DFT results

* 180° domain wall on (010) in polar orthorhombic (Pca21) ZrO2, with the tetragonal pattern reversed and the polar layers shifted by half a cell, strained across the polar axis by 0% along a and +3% along b: r2SCAN+rVV10 mean Zr bond length inside a domain 2.175 Å, avg. Zr bond length, DW region 2.183 Å, mean Zr bond length at the transition state for domain-wall motion 2.161 Å